Sb4S3SeTe2, two-dimensional crystal, uniaxial Δa/a0 = +2%, with a the shortest lattice vector | DFT-HSE06 | computed band gap 1.01 eV